Compound & Case & Functional & Remark & E$_{B}$(Mo 3d5/2) (E$_{F}$ = 0, calibrated to one experimental line) [eV] & ΔE$_{B}$(Mo 3d5/2) relative to the substrate line [eV] & Mo 3d5/2 initial-state shift vs. the substrate line [eV] & Final-state component of the Mo 3d5/2 CLS (referenced to the substrate line) [eV] \\
\hline
bare Mo(110) surface & surface Mo atom (bonded to H and 10 Mo, and to Si of the adsorbate; level with the adsorbate-free surface's top heavy atom; one of 4 alike) beside intact adsorbed Si2H6, surface coverage 0.89 nm⁻² & r²SCAN ΔSCF on r²SCAN+rVV10 geometries & its lab check passed, but had no case like this; partly dissociated, with a bond stretched by over 18%; at best metastable, as a reacted form is lower & 227.63 & -0.26 & -0.18 & -0.08 \\